DFT results

| Compound | Space group | Case | Functional | Remark | ²⁹Si isotropic hf coupling (A$_{xx}$ + A$_{yy}$ + A$_{zz}$)/3 [MHz] | Anisotropic HF interaction constant b for ²⁹Si (defined by A∥ = a + 2b) [MHz] |
|---|---|---|---|---|---|---|
| 4H-silicon carbide | P6$_{3}$mc, no. 186 | Ti-C pair (Ti$_{\mathrm{Si}}$–C$_{\mathrm{Si}}$), 4H polytype, charge -1, spin 1/2, on the quasi-cubic site of Si and the quasi-cubic site of Si, about C1 symmetry, nucleus: Si with 4 C at 1.84 to 1.91 Å, 3.01 Å from the atom with the most spin | DFT-HSE06 | rough, as it's sensitive to the k-mesh; the isotropic part lacks core polarization | -12.1 | 0.24 |
| diamond cubic Si | Fd-3m | Au on Si's site next to Te on Si's site, charge 0, spin 1/2, about Cs symmetry, nucleus: Si with 4 Si at 2.36 to 2.37 Å, 3.81 Å from the atom with the most spin, mean of 2 alike | r2SCAN on HSE06 geometries | the isotropic part lacks core polarization | -22.9 | -3.64 |